DFT results

Formula & Case & Theory & Remark & Result \\
\hline
the reaction CH2N* → HCN* + H* on Al-terminated NiAl(100) & - & r2SCAN+rVV10//rev-vdW-DF2 & not checked against measurements & reaction energy E_rxn, non-interacting separate adsorbates -0.22 eV \\
amorphous In-Ga-Zn oxide (In:Ga:Zn = 4:1:1) & In atom (bonded to 6 O at 2.07 to 2.27 Å), defect-free, quenched sample 7 & r2SCAN with semicore states & such values missed their lab check, which had only other elements; a learned potential made the glass & ¹¹⁵In quadrupolar coupling constant C_Q -230 MHz \\
Ir(111) (clean surface) & surface Ir atom (bonded to 9 Ir, and to N of the adsorbate; 0.1 Å above the adsorbate-free surface's top heavy atom) beside intact adsorbed HNEtMe, areal coverage of 0.98 per square nanometer & r2SCAN on r2SCAN+rVV10 geometries & - & Ir Bader charge (ground state) 0.11 e; Bader charge of Ir with the core hole (hole charge included) -0.05 e \\
gas-phase oxidative addition NbHCp2 + HCl → NbH2Cp2Cl & - & ωB97M-V//ωB97X-D3(BJ) & this method missed its lab check on transition metals' reaction enthalpies; the path may end in a higher isomer of the product & reaction enthalpy ΔHr (298 K) -148.8 kJ mol⁻¹; reaction Gibbs free energy (T = 100 °C, p = 1 bar) -87.3 kJ mol⁻¹; reaction Gibbs free energy (T = 200 °C, p = 1 bar) -70.7 kJ mol⁻¹; reaction Gibbs free energy (T = 300 °C, p = 1 bar) -54.0 kJ mol⁻¹; reaction Gibbs free energy (T = 400 °C, p = 1 bar) -37.5 kJ mol⁻¹ \\